{"compound": "a free-standing (111) film of 5 cation layers cut from cubic P-43m ZrO2", "system": "at -4.5% biaxial strain, bare, held to its symmetry", "method": "r2SCAN+rVV10", "remark": "not checked against measurements; keeps its phase only while its symmetry is held", "σ_surf along the 6.89 Å cell vector (tension-positive convention) [N/m]": 4.99, "surface stress perpendicular to the 6.89 Å cell edge (tensile positive) [N/m]": 4.97, "magnitude of the surface shear stress along the 6.89 Å cell edge [N/m]": 0.01}